| Crystal | Space group | Theory | V/N [Å3/atom] |
|---|---|---|---|
| BaCu2Ga5 | Immm | DFT (r2SCAN) | 18.7 |
| CoFe3Zr2 | P63/mmc | DFT (r2SCAN) | 14.8 |
| Co24Fe5 | I-43m | DFT (r2SCAN) | 11.0 |
| Ge13Os4Tb3 | Pm-3n | DFT (r2SCAN) | 18.4 |
| Br6CeCsNa | P-31c | r2SCAN+rVV10 | 40.9 |
| RbBaAsI6 | P312 | r2SCAN+rVV10 | 48.1 |
| O9Sr3Te2 | P63/mmc | DFT (r2SCAN) | 13.8 |
| Ba3Mg4Zn4 | Immm | DFT (r2SCAN) | 28.4 |
| Fe3V2Zn2 | Cmmm | DFT (r2SCAN) | 13.2 |
| Al8Si | I4/mmm | DFT (r2SCAN) | 15.6 |
| CrF9Mn2Tl3 | C2/m | r2SCAN+U | 15.3 |
| Al12Ca | I4/mmm | DFT (r2SCAN) | 17.6 |
| Br6K2LaLi | P21/c | r2SCAN+rVV10 | 31.9 |
| Ni2PdSe6 | C2/m | r2SCAN+rVV10 | 18.7 |
| C10H21Cl2N3OPt | P-1 | r2SCAN+rVV10 | 8.9 |
| Ag4Ga2Sr | P42/mnm | DFT (r2SCAN) | 20.1 |